Simulation summary

ThAsN (space group #129), without spin polarization / r²SCAN / mean atomic volume 21.2 Å³ per atom
ThCoI5Br (space group #12) / r2SCAN+U / mean atomic volume 46.4 Å³ per atom